Formula & System & Method & Remark & Result \\
\hline
hydroxylated α-cristobalite SiO$_{2}$(101) (single silanols, 4.9 OH/nm²) & band of the antisymmetric C-H stretch of CH3 bonded to Al (4 modes per cell) at the reacting site after the step Hf-O-H* + AlMe3 → Hf-O-AlMe2* + CH4 (earlier: HfCl4 binds at O-H and loses Cl as HCl, then H2O replaces the grafted group's Cl with OH, releasing HCl (three times)), cell area 1.6 nm² & PBEsol & the product may have lower forms & mean bond length ⟨r⟩ of the stretching bonds 1.105 Å \\
otherwise H-terminated Si(001)-2×1 & band of the Si-H stretch of SiH bonded to three Si (one mode per cell) at the reacting site after the step BH3(g) → BH2* + H* (at neighbouring atoms of two dimers in one row (bare Si and bare Si)), cell area 2.4 nm² & r2SCAN+rVV10 & the product may have lower forms & mean bond length ⟨r⟩ of the stretching bonds 1.487 Å; bond-parallel Cartesian force constant k$_{∥}$ between the two bonded atoms 16.6 eV/Å² \\
hydroxylated monoclinic HfO2(-111), with 2.3 terminal OH and 2.3 bridging OH per nm² & band of the O-H stretch of hydrogen-bonded OH bonded to two Hf (one mode per cell) at the reacting site before the step O-H* + O-Hf(OH)3* → (O)2Hf(OH)2* + H2O (earlier: HfCl4 binds at O-H and loses Cl as HCl, then H2O replaces the grafted group's Cl with OH, releasing HCl (three times)), 1.3 nm² cell & rev-vdW-DF2 & - & mean bond length ⟨r⟩ of the stretching bonds 1.016 Å \\
β-Si$_{3}$N$_{4}$(0001) surface terminated with 6.0 NH$_{2}$ and 6.0 NH per nm² & band of the antisymmetric N-H stretch of weakly hydrogen-bonded NH2 bonded to Hf and Si (the higher in wavenumber of 2 such; one mode per cell) at the reacting site after the step N-H* + N-HfCl3* → (N)2HfCl2* + HCl (earlier: HfCl4 binds at N-H and loses Cl as HCl), cell area 1.5 nm² & rev-vdW-DF2 & the product may have lower forms & mean bond length ⟨r⟩ of the stretching bonds 1.023 Å \\
a-InGaZnO$_{4}$ terminated by OH at an areal density of 6.9 nm⁻² & band of the antisymmetric C-H stretch of CH3 bonded to Al (4 modes per cell) at the reacting site before the step O-H* + O-AlMe2* → (O)2AlMe* + CH4 (earlier: AlMe3 monomer binds at O-H and loses Me as CH4), cell area 1.2 nm² & r2SCAN+rVV10 & one small patch, and a learned potential made the glass & mean bond length ⟨r⟩ of the stretching bonds 1.097 Å \\
hydroxylated α-Al$_{2}$O$_{3}$(0001) surface with 15.3 bridging OH groups per nm² & band of the antisymmetric C-H stretch of CH3 bonded to N (the higher in wavenumber of 2 such; 2 modes per cell) at the reacting site before the step O-H* + O-SiMe2(NMe2)* → (O)2SiMe2* + HNMe2 (earlier: SiMe2(NMe2)2 binds at O-H and loses NMe2 as HNMe2), cell area 1.4 nm² & rev-vdW-DF2 & - & mean bond length ⟨r⟩ of the stretching bonds 1.100 Å \\
bare Mo(110) & band of the C-C stretch of CH bonded to two C and two Mo (mixed with the bend of CH bonded to two C and three Mo; bend of CH bonded to two C and two Mo; one mode per cell) at the reacting site after the step Pt(MeCp)Me3 → Pt(MeCp)Me2* + Me*, 1.1 nm² cell & rev-vdW-DF2 & other bonds also changed, which the equation doesn't show; the product may have lower forms & mean bond length ⟨r⟩ of the stretching bonds 1.530 Å \\
bare (110) facet of InAs & band of the In-Cl stretch of Cl bonded to In (one mode per cell) at the reacting site after the step MoO2Cl2 → MoO2Cl* + Cl*, cell area 1.6 nm² & rev-vdW-DF2 & the product may have lower forms & mean bond length ⟨r⟩ of the stretching bonds 2.409 Å \\
AlN(10-10), with one NH2 on each top Al and one H on each top N & band of the Hf-N stretch of N bonded to two C and Hf (mixed with the rock of CH3 bonded to N; 2 modes per cell) at the reacting site after the step N-H* + Hf(NMe2)4 → N-Hf(NMe2)3* + HNMe2, 0.9 nm² cell & r2SCAN+rVV10 & the product may have lower forms & mean bond length ⟨r⟩ of the stretching bonds 2.060 Å \\
bare buckled-dimer Ge(100)-p(2×2) surface & band of the Mo-Cl stretch of Cl bonded to Mo (one mode per cell) at the reacting site after the step MoO2Cl2 → MoO2Cl* + Cl*, cell area 1.3 nm² & PBEsol & the product may have lower forms & mean bond length ⟨r⟩ of the stretching bonds 2.254 Å \\
hydroxylated (0001) surface of hexagonal La$_{2}$O$_{3}$ with 10.0 OH groups per square nanometer & band of the O-H stretch of weakly hydrogen-bonded OH bonded to three La (the higher in wavenumber of 2 such; 2 modes per cell) at the reacting site before the step O-H* + MoO2Cl2 → O-MoO2Cl* + HCl, cell area 1.2 nm² & rev-vdW-DF2 & one of several forms of this termination & mean bond length ⟨r⟩ of the stretching bonds 0.973 Å \\